Calculations on the Si_Hf-N_i complex in monoclinic HfO2 (charge +2, spin 1/2, about C1 symmetry, nucleus: N with 2 O at 1.30 to 1.32 Å and 1 Si at 1.78 Å, part of the defect and with the most spin) with DD-PBE0 on HSE06 geometries yield an isotropic ¹⁴N hyperfine coupling a of 37.8 MHz, an axial ¹⁴N hyperfine coupling b (A∥ = a + 2b) of 36.8 MHz, a quadrupole coupling eQVzz/h of ¹⁴N of 4.83 MHz and a net spin on the atom (in its Voronoi cell) of 0.579 electrons.

With rev-vdW-DF2, we obtain for CHCF2 adsorbed on Rh(100) (remark: this method missed its lab check) a formation energy (against CH4(g), HF(g) and H2(g)) of 2.82 eV.

With r2SCAN+rVV10 on r2SCAN geometries, we obtain for an extra Ir atom in amorphous TiO2 (Fermi level at mid-gap) (remark: not checked against measurements; a learned potential made the glass) a most stable charge state of 3 e.

With LAK on r2SCAN geometries, we obtain for an H on metal at an O vacancy holding two H (charge 0) in amorphous indium zinc oxide with an atomic In:Zn ratio of 1:5 (remark: such values missed their lab check, which had only other elements; a learned potential made the glass) a size of the quadrupole coupling C_Q of ²H (mean over 12 sites) of 0.062 MHz, a size of the quadrupole coupling C_Q of ²H (lowest of 12 sites) of 0.042 MHz, a size of the quadrupole coupling C_Q of ²H (highest of 12 sites) of 0.092 MHz, a scatter (1σ) of the size of the quadrupole coupling C_Q of ²H (over 12 sites) of 0.016 MHz, a size of the quadrupole coupling C_Q of ²H (mean over the 4 sites where it's bonded to 1 In and 1 Zn) of 0.061 MHz and a size of the quadrupole coupling C_Q of ²H (mean over the 4 sites where it's bonded to 2 Zn) of 0.062 MHz.